bare Ru(0001), reaction [C6H13S]* + Ru(tmm)(CO)3 → [C6H13S]Ru(tmm)(CO)2* + CO (Ru(tmm)(CO)3 = tricarbonyl(trimethylenemethane)ruthenium) at a full inhibitor layer of hexanethiol (bound by HexSH → C6H13S* + ½ H2; 5.7 per nm²), 1.57 nm² cell, gas at 10 Pa by transition-state theory on r2SCAN+rVV10 (remark: not checked against measurements; a higher saddle may lie on the way; a spectator ligand has slipped on or left its metal; from a constrained structure, not a true saddle; with estimated vibrations) => log10 of the net rate per site in s⁻¹ at 150 °C, ignoring competing reactions -26.1, log10 of the net rate per site in s⁻¹ at 250 °C, ignoring competing reactions -21.7, log10 of the net rate per site in s⁻¹ at 350 °C, ignoring competing reactions -18.5